Calculated properties

1. first intermediate in the aqueous cleavage of the Ge-Ge bond of GeH2(OH)-GeH3 (a cluster model of germanium) by F⁻ with NH4⁺, 3 further explicit waters, etchant at 1 mol/L, its parts already together, associative path; at this point: adduct: ωB97M-V/SMD//B3LYP-D4 Wiberg bond index of the Ge–Ge bond to the leaving group 0.97, IAO charge on the central Ge atom 0.69 e, IAO charge on the leaving Ge 0.24 e, bond order (Wiberg) of the new Ge–F linkage 0.17
2. second intermediate in the aqueous oxidation of the Ge-Ge bond of GeH(GeH3)(OH)-GeH3 (a cluster model of germanium) by H2SO5, 3 further explicit waters, etchant at 1 mol/L, its parts already together, multistep oxidation; at this point: adduct: ωB97M-V/SMD//B3LYP-D4 Wiberg bond index of the Ge–Ge bond to the leaving group 0.96, IAO charge on the central Ge atom 0.51 e, IAO charge on the leaving Ge 0.29 e